First-principles data

Crystal & Space group & Case & Functional & Remark & Result \\
\hline
CH$_3$CO(ads) → CH$_3$(ads) + CO(ads) on Ir(111) & - & - & RPBE//rev-vdW-DF2 & not checked against measurements & energy change of the surface reaction, each species adsorbed on its own -0.62 eV \\
aqueous conversion of [Ta(HPO4)(OH)4(H2O)]⁻ (octahedral, singlet, ligand bound by 1 phosphoryl O, protonated at phosphoryl O) to [Ta(H2PO4)(OH)5]⁻ (octahedral, singlet, ligand bound by 1 phosphoryl O, protonated at phosphoryl O ×2) & - & balanced by liquid water; ligand, in any protonation state: phosphate & ωB97M-V/SMD//B3LYP-D4 with no outer waters & not checked against measurements & change in standard Gibbs free energy at 25 °C 2.6 kJ/mol \\
amorphous SiO2 with 4.1 OH per nm² & - & C6H6 adsorbed, 1.45 nm² cell, gas at 10 Pa & transition-state theory on ωB97M-V//r2SCAN+rVV10 & not checked against measurements; one patch of a glass that a learned potential made; the slab has a lower form & log10 of the fractional coverage of physisorbed or chemisorbed intact molecules in equilibrium with the gas at 250 °C, not counting reactions -5.0 \\
gas-phase reaction WBr5 → WBr4 + Br & - & - & rev-vdW-DF2//PBE0-D3(BJ) & not checked against measurements; spin-orbit coupling is treated only roughly & ΔH_298K of reaction 231.5 kJ/mol \\
amorphous Ga-Zn oxide (Ga:Zn = 1:1) & - & H atom (neighbours Ga at 1.61 Å (which has 3 O), Zn at 1.68 Å (3 O); nearest O at 2.57 and 2.73 Å) at an O vacancy holding one H (charge 0; as H on metal; the missing O was bonded to 2 Ga and 1 Zn; nearest metals Ga at 1.6 Å, Ga at 2.0 Å, Zn at 2.2 Å, Ga at 3.3 Å and Ga at 3.5 Å) & HSE06 on r2SCAN geometries & not checked against measurements; a learned potential made the glass; it may ionize in a larger cell; this form is never the stable one in HSE06 & A$_{iso}$(¹H) 74.5 MHz; ¹H hyperfine coupling tensor principal component (smallest in magnitude) 67.1 MHz; middle eigenvalue of the ¹H hyperfine matrix (ordered by magnitude) 67.5 MHz; principal value of A(¹H) with the largest magnitude 88.9 MHz \\
gas-phase reaction AlH2(Me-amd) → AlH + HMe-amd & - & HMe-amd: N,N'-dimethylacetamidine, Me-amd: N,N'-dimethylacetamidinate & PBE0-D3(BJ) & the same calculation in ωB97M-V missed its lab check on main-group barriers; the saddle lies below the separated products; a bond opens before this saddle, over an unknown barrier & one-step enthalpy of activation, 298 K 250.7 kJ/mol; ΔS‡(298 K, 1 bar), single step -5 J/(mol K) \\
wurtzite AlN & P63mc & interstitial Al, charge 0, spin 1/2, about Cs symmetry & PBEsol on HSE06 geometries & - & total spin-up minus spin-down population of the Al atoms 0.65 electrons; total spin-up minus spin-down population of the N atoms 0.35 electrons \\
reaction SiH3Cl* → SiH2Cl* + H* on Si-terminated ZrSi2(021) (axes c < a < b) & - & - & harmonic transition-state theory on r2SCAN+rVV10//rev-vdW-DF2 & the same calculation in rev-vdW-DF2 missed its lab check on barriers; DFT didn't follow the whole path & 200 °C forward rate constant, log10(k/s⁻¹) 9.4; 300 °C forward rate constant, log10(k/s⁻¹) 9.9; 400 °C forward rate constant, log10(k/s⁻¹) 10.2; log10 of the reverse reaction rate per site in s⁻¹ at unit coverages and 300 °C -2.0; log₁₀ of the surface reaction probability per collision from the gas phase at 300 °C -1.9 \\